DFT results

DFT (r2SCAN) predicts that InGaNAs (Pmm2) has a cell length a of 3.622 Å, a lattice constant b of 3.834 Å and a c-axis lattice parameter of 5.395 Å.
DFT (PBEsol) predicts that the (11-20) surface of BaCu2Se2 (P-3m1) (8.3 Å film) has a specific surface energy of 0.3 J/m^2.
optB88-vdW predicts that a neutral vacant Ti site (site 2 of 4) in triclinic Ti8ZnSb2 (No. 2) (33-atom supercell, elemental reference states) (remark: doubtful: it includes the strain energy of another functional's geometry) has an energy of formation of 1.4 eV.
rev-vdW-DF2 gives orthorhombic TiW5PtAl (No. 25) a DOS within ~0.4 eV of E_F of 0.888 states/eV per atom.
DFT (r2SCAN) predicts that a (100)-oriented surface of orthorhombic yttrium tantalate (No. 31) (film thickness 5.3 Å) has a VBM depth below vacuum of 6.3 eV.
DFT (PBEsol) gives a (010)-oriented surface of monoclinic antimony triselenide (No. 11) (film thickness 8.0 Å) a specific surface energy of 0.3 J/m^2.
PET-OMAD-S (machine-learned potential) gives tetragonal InCu5Ga2 (No. 139) (remark: doubtful: it relaxed to a cell whose proportions differ from the given one's by over 8%) a V/N of 13 Å3/atom.
DFT (PBEsol) predicts that a (100)-oriented surface of tetragonal FeRhCo2 (No. 119) (film thickness 7.2 Å) has a net spin moment of 1.8 Bohr magnetons per atom.
PET-MAD-S 1.6 (machine-learned potential) predicts that Na3LiPo4Se4S4 (C222) has an arithmetic mean of the Voigt and Reuss shear moduli of 22.26 GPa, a Young's modulus E in the Hill approximation of 57.42 GPa, a maximum phonon frequency at Γ (simulation cell) of 252.2 1/cm, a mixing energy relative to NaPoSeS and LiPoSeS in the I-4m2 structure of 1.856 meV atom⁻¹, a Poisson's ratio (Voigt–Reuss–Hill average) of 0.290 and a speed of sound (longitudinal, polycrystalline) of 3.659 km s⁻¹.
DFT (PBEsol) gives a neutral Mg vacancy (next to 4 Ca and 8 Mg) in CaMg5La2 (C2/m) (32-atom cell) a DOS within ~0.4 eV of E_F of 0.893 states/eV per atom.
PBEsol+DMFT predicts that Co3PdNi (Cmcm) has a maximum long-time d-shell magnetic moment in the paramagnetic phase of 1.181 μ_B, a highest instantaneous on-site magnetic moment of the d electrons of 1.734 μ_B and an effective mass enhancement of 2.561.
PBEsol+SOC predicts that Ca replacing Fe in tetragonal iron disilicide (No. 123) (1 out of 8) has a DOS within ~0.4 eV of E_F of 0.482 states/eV per atom, a M_tot per cell of 2.438 μ_B, a highest spin moment of any atom of 0.591 μ_B and a maximum absolute local orbital moment of 0.011 μ_B.
mBEEF gives a (100)-oriented surface of orthorhombic Cd5S3SeTe (No. 44) (film thickness 8.5 Å) an electron affinity χ of 4.2 eV.
LDA (VWN) predicts that MoP (P3m1) has a DOS within ~0.4 eV of E_F of 0.419 states/eV per atom.
hybrid DFT (HSE06) gives trigonal HfTiNbN3 (No. 156) a DOS within ~0.2 eV of E_F of 0.324 states/eV per atom.
DFT (r2SCAN) gives a (110)-oriented surface of thortveitite-type calcium pyroarsenate (film thickness 5.5 Å) (remark: doubtful: the cells may differ in a second way, such as a distortion that only some of them made, so their differences needn't come from the stated change) a specific surface energy of 0.7 J/m^2.
DFT (PBEsol) predicts that a neutral Ba self-interstitial in rhombohedral Ba2PdAu6Si (No. 166) (30-atom host supercell) has a DOS within ~0.4 eV of E_F of 0.408 states/eV per atom.
DFT (r2SCAN) predicts that a neutral vacant Cr site (site 2 of 3) in orthorhombic NbCrCo (No. 38) (36-atom host supercell) has an avg. 1NN radial relaxation around the defect (+ outward, − inward) of -0.039 Å and a max. displacement of host atoms of 0.071 Å.
DFT (LDA) gives a (10-10)-oriented surface of hexagonal Ca6NiSb2 (No. 189) (film thickness 7.1 Å) a work function Φ of 3.0 eV.
DFT (r2SCAN) gives Sc3Cu3Se4S2 (Cm) a S-wave velocity of the polycrystalline material of 2.664 km s⁻¹ and a Debye temperature from elastic constants of 327.2 K.
DFT (PBEsol) gives a (10-10)-oriented surface of hexagonal Mg3PtGa3Ge2 (No. 189) (film thickness 5.8 Å) (remark: doubtful) a work function Φ of 4.2 eV.
HISS predicts that a (001)-oriented surface of orthorhombic potassium permanganate (No. 62) (film thickness 11.1 Å) has an electron affinity χ of 5.4 eV.
r²SCAN+rVV10 predicts that Te substituting for Co in PtCoO2 (R-3m) (1 in 7) has a ΔE_sub of 5.7 eV.
DFT (r2SCAN) gives Zn substituting for In (site 6 of 7) in In7P5Sb2 (Cm) (1 in 21) a cell length a of 7.379 Å, a lattice constant b of 4.262 Å, a c-axis lattice parameter of 24.91 Å, a doped-site bond distance d_avg, averaged over the 4 nearest neighbours of 2.507 Å and a ΔV/V (per-atom volumes) of -1.655 %.